{"formula": "the aqueous cleavage of the Si-Si bond of SiF3-Si(SiH3)3 (a cluster model of silicon) by OH⁻", "case": "3 further explicit waters, etchant at 1 mol/L, associative path", "xc": "ωB97M-V/SMD//B3LYP-D4", "remark": "this method missed its lab check", "gas-phase electronic contribution to the activation free energy at 25 °C [kJ mol⁻¹]": 11.1, "contribution of implicit solvation to the free energy of activation at 25 °C [kJ mol⁻¹]": 49.3, "zero-point component ΔE_ZPE of the Gibbs activation energy at 25 °C [kJ mol⁻¹]": -14.4, "thermal enthalpy contribution to the Gibbs free energy of activation at 25 °C [kJ mol⁻¹]": -2.1, "−TΔS‡ at 25 °C [kJ mol⁻¹]": 1.9}
{"formula": "gas-phase reaction GaH2(iBu) → GaH + isobutane", "xc": "r²SCAN-D4//PBE0-D3(BJ)", "remark": "not checked against measurements", "enthalpy of activation, ΔH‡, at T = 298 K for one step [kJ mol⁻¹]": 239.6}
{"formula": "Al(ads) on Ru(0001)", "xc": "r²SCAN+rVV10//rev-vdW-DF2", "remark": "the same calculation in rev-vdW-DF2 missed its lab check", "E_f vs. bulk Al [eV]": -0.79}
{"formula": "gas-phase reaction Mo2O2Cl8 → 2 MoOCl4", "xc": "rev-vdW-DF2//PBE0-D3(BJ)", "remark": "not checked against measurements", "Δ_dissH(298 K) [kJ mol⁻¹]": 27.6}